Calculated properties

When Zr4SeS3 [I4mm] is calculated with RPA@r²SCAN, the energy relative to the composition-weighted average of ZrS and ZrSe in their P4/nmm forms is 25.27 meV atom⁻¹.